Computed values

Q: What does DFT-HSE06 give for LaBrClI (space group Pm) (applied [100]–[010] shear of +2.25%)?
A: The theoretical minimum direct energy gap is 3.915 eV, the strain energy is 1.021 meV/atom and the shearing stress is 0.449 GPa.

Q: What does DFT-r2SCAN give for CsAgSnCl6 (cesium silver tin chloride) (space group P312) (applied [11-20]–[1-100] shear of +4.5%) (remark: without LO-TO splitting)?
A: The highest Γ-point phonon frequency is 297 cm⁻¹.

Task: estimate the MACE-MPA-0 (machine-learned potential) result for GaLi3P2O8 (space group C2/m).
Answer: bulk modulus B0 93 GPa

Task: estimate the DFT-PBEsol result for Ag2CaPbCl6 (silver calcium lead chloride) (space group R3).
Answer: volume per atom 25.8 Å³ per atom

Task: estimate the DFT-r2SCAN result for ordered In0.75Ga0.25P0.75As0.25 (space group Pm) ((001)-plane biaxial strain: -2.25%, cell clamped out of plane) (remark: without LO-TO splitting).
Answer: highest Γ-point phonon frequency 367 cm⁻¹

Task: estimate the DFT-PBEsol result for Sr2AlNbO6 (strontium aluminum niobium oxide) (space group I4/m).
Answer: conduction-band effective mass 0.88 m₀

Task: estimate the rVV10 result for VTe2 (vanadium telluride) (space group R3m) (remark: without LO-TO splitting).
Answer: highest Γ-point phonon frequency 270 cm⁻¹

Q: What does DFT-r2SCAN give for the Ir-Zn-Zr-Al compound Ir6Zn3Zr2Al (space group Immm)?
A: The ΔHf is -0.72 eV atom⁻¹.